Crystal	System	Functional	Effective coordination number of magnesium	Average bond distance of Mg to its bonded neighbors [angstrom]	Effective coordination number of zirconium	Average bond distance of Zr to its bonded neighbors [angstrom]	Effective coordination number of oxygen	Average bond distance of O to its bonded neighbors [angstrom]
vacancy-compensated Mg-doped Pca2₁ ZrO2, Mg on 3.12% of cation sites and vacancies on 1.56% of O sites	(111) film, -3% biaxial strain, one Zr31MgO63 SQS	r2SCAN+rVV10	5.5	2.072	6.7	2.122	3.4	2.121